Crystal  Symmetry  System  Functional  Remark  Result
SrNdAlGeO6  P42/m  ruthenium interstitial  r2SCAN, against HSE06's band edges  4f levels left out  donor level below the CBM 2.41 eV; depth of the defect's deepest level from the nearer band edge 2.41 eV
TlCa3InTe4  P-3m1  -  r²SCAN  -  area-averaged γ of the equilibrium crystal shape (ECS) 0.16 J/m²; relative area of the most exposed facet family in the Wulff construction 62 %; Wulff shape flatness 3.92; particle elongation (Gibbs–Wulff construction) 1; formation energy of a 5 nm nanoparticle -1.310 eV/atom
Ni3Pt8Cu  P-3m1  -  r²SCAN  -  calculated band-gap energy 0.0 eV
L21 AgAuZn2 (100)  -  -  r²SCAN  -  E_vac − EF 4.3 eV
NaAgSnTe2 (100)  Pnma  -  r2SCAN+rVV10  -  specific surface energy 0.3 J/m²
CaIn2Se4 (011)  Fddd  -  r2SCAN+rVV10  -  specific surface energy 0.4 J/m²
Cs2KLuH6  Fm-3m  -  an estimate of Ce³⁺'s light (r2SCAN+U ΔSCF and a learned potential's force constants)  -  estimated Stokes shift of the Ce³⁺ emission 0.24 eV; estimated bandwidth of each component of the Ce³⁺ emission doublet at room temperature 312 meV
Ba3AlO4F  I4/mcm  -  r2SCAN+rVV10  -  volume 16 Å³/atom
Ba2O(O2)  P4/nmm  (111) facet  r²SCAN  -  specific surface energy 0.5 J/m²
RbKNb2O6  P4/mmm  -  r²SCAN  -  volume 17 Å³/atom
ruthenium tetraoxide  C2/c  -  HSE  -  calculated band-gap energy 3.5 eV
TlZn2RhSe4  P3m1  -  HSE  -  magnetic moment 0.0 Bohr magnetons per atom
SrSi7N10  Pc  -  r²SCAN  -  volume 12 Å³/atom
Na2Ba2Te3  I213  -  r2SCAN+rVV10  -  volume 37 Å³/atom
Na3Ru4O12  R-3  -  r²SCAN  -  calculated density 4.24 g/cm³; energy relative to competing phases 36 meV per atom; cohesive energy 4.56 eV/atom; N(EF) 0.29 per eV per atom
(As2H4)(H2S)6(As4S4)4  P-1  -  r2SCAN+rVV10  -  magnetic moment 0.0 Bohr magnetons per atom